Computed values

B2 MnRh, +0.8% biaxial strain in the (110) plane
functional: DFT-PBEsol
lowest Γ-point phonon frequency excluding acoustic modes (imaginary reported as negative): 220.7 cm^-1

TaIr5 (C2/m, #12), on the lattice of TaPt5
functional: MACE-MPA-0 (machine-learned potential)
lowest Γ-point phonon frequency excluding acoustic modes (imaginary reported as negative): 65.42 cm^-1

Au5Cu (P4/mmm)
functional: DFT-HSE06
lowest Γ-point phonon frequency excluding acoustic modes (imaginary reported as negative): 37.16 cm^-1

Cs2AlCl5 (I4mm, #107)
functional: DFT-PBEsol
lowest Γ-point phonon frequency excluding acoustic modes (imaginary reported as negative): 36.83 cm^-1
one-third of the trace of the high-frequency dielectric tensor: 2.576
long-wavelength index of refraction (isotropic average): 1.605
optical anisotropy Δn (ne − no): -0.026

Sc2CF2 (P-3m1, #164)
functional: DFT-PBEsol
lowest Γ-point phonon frequency excluding acoustic modes (imaginary reported as negative): 178.4 cm^-1

AgSn2Te3 (Immm, #71), +1% uniaxial strain along [010]
functional: DFT-r2SCAN
lowest Γ-point phonon frequency excluding acoustic modes (imaginary reported as negative): 29.04 cm^-1

TiNb2N3 (P6_3mc, #186)
functional: PET-OMAD-S (machine-learned potential)
lowest Γ-point phonon frequency excluding acoustic modes (imaginary reported as negative): 47.09 cm^-1

YSc2In3N6 (P-3m1)
functional: DFT-PBEsol
lowest Γ-point phonon frequency excluding acoustic modes (imaginary reported as negative): 69.95 cm^-1

Rb2SrSnTe4 (I-42m, #121)
functional: PET-MAD-S 1.6 (machine-learned potential)
lowest Γ-point phonon frequency excluding acoustic modes (imaginary reported as negative): 45.32 cm^-1

In2SeS (R3m, #160), on the lattice of Y2SeS
functional: DFT-PBEsol
lowest Γ-point phonon frequency excluding acoustic modes (imaginary reported as negative): 81.45 cm^-1

YScZr (P3m1, #156)
functional: DFT-r2SCAN
lowest Γ-point phonon frequency excluding acoustic modes (imaginary reported as negative): 53.55 cm^-1

Hf2NbInC (P4/mmm, #123)
functional: DFT-PBEsol
lowest Γ-point phonon frequency excluding acoustic modes (imaginary reported as negative): 116.4 cm^-1